DFT results

With r²SCAN, we obtain for α-Al₂O₃ (No. 167) a magnitude of C_Q(O) of 2.39 MHz and a highest O NQR frequency of 0.686 MHz.

Calculations on La3Sc2Mg3 (Immm) with r²SCAN yield a La 5d projected DOS at the Fermi level (states/eV per La atom) of 1.43, a La 4f projected DOS at the Fermi level (states/eV per La atom) of 0.14 and a Sc 3d projected DOS at the Fermi level (states/eV per Sc atom) of 1.17.